First-principles data

anatase-phase TiO2 with 2 Er substituted for Ti and 1 O atom removed in a cell of 8 formula units, lowest arrangement found, stress-free, space group P1 by GGA-PBEsol (remark: not checked against measurements; the anatase cell is probably only metastable) → average Er–ligand bond length 2.237 Å, shortest Er–ligand distance 2.126 Å, effective coordination number (ECoN) of Er 6.4, maximum deviation of erbium from its ideal crystallographic position 0.62 Å, average Ti–ligand bond length 1.894 Å, shortest Ti–ligand distance 1.731 Å